Computed values

crystal & symmetry & case & functional & shortest distance between the two Zr atoms [Å] \\
\hline
ZrV7C4S4 & #36 & far configuration & r²SCAN & 5.719 \\